bare W(110), bis(cyclopentadienyl)dimethylhafnium adsorbed on a full inhibitor layer of butanal (bound by butanal → C4H7O* + ½ H2; 4.0 per nm²), less one molecule per cell,, 1.48 nm² cell by rev-vdW-DF2//r2SCAN+rVV10 (remark: not checked against measurements) → adsorption energy for molecular (undissociated) adsorption, negative if favorable -0.76 eV